Task: estimate the HSE06+D3(BJ) result for an S vacancy near the interface of a-SiO2 on ML MoS2 (in monolayer MoS2, 1.5 Å from interface 1, coordinated by 3 Mo) (remark: one site in one model; a broken-symmetry spin state; this method missed its lab check).
Answer: unrelaxed 0 → -1 transition level above the valence band of monolayer MoS2 1.79 eV, E_rel (q: 0 → -1, after the vertical transition) 0.34 eV, unrelaxed -1 → 0 transition level above the valence band of monolayer MoS2 1.21 eV, E_rel (q: -1 → 0, after the vertical transition) 0.24 eV and configuration-coordinate difference ΔQ between the 0 and -1 charge states 3.6 amu^½ Å

Q: What does HSE06+D3(BJ) give for Mo_Al near the a-Al2O3/monolayer MoS2 interface (distance to interface 1 = 2.3 Å, in a-Al2O3, O coordination number 4) (remark: one site in one model; includes a wider rearrangement of the stack; not converged with the cell's size; this method missed its lab check; includes rebonding)?
A: The unrelaxed +3 → +2 transition level above the valence band of monolayer MoS2 is 1.87 eV, the E_rel (q: +3 → +2, after the vertical transition) is 1.35 eV and the configuration-coordinate difference ΔQ between the +3 and +2 charge states is 3.9 amu^½ Å.